DFT results

1. tetragonal FeRh2Al [P4/mmm], ++− spin pattern: r2SCAN density of states within about 0.4 eV of the Fermi level 0.484 states/eV per atom, spin polarisation near the Fermi level -17.42 %, largest spin moment on one atom 3.594 μB, energy relative to the parallel start 131.9 meV per Fe atom
2. rock-salt LuBi [Fm-3m]: vdW-DF2 density of states within about 0.4 eV of the Fermi level 0.150 states/eV per atom